DFT results

formula  symmetry  case  method  mean atomic volume [Å³/atom]
BaSi6N8O  Imm2  at 9 GPa  PBEsol  11
SnSi3  R3m  +1.6% biaxial strain in the (0001) plane  SevenNet-l3i5 (machine-learned potential)  24
Cd2Si2PSbAs2  C2  +2% uniaxial strain along [010]  r2SCAN0  24
InGaAs2  Cmmm  -  LDA  26
MgHgS2  R-3m  -  LDA  23
Pb4S2SeTe  I-4m2  at 0.5 GPa  PBEsol  28
BaCo2F6  P-31m  +1.6% uniaxial strain along [11-20]  PBEsol  15
InAl4SbAs4  R3m  +1% biaxial strain in the (11-20) plane  LDA  25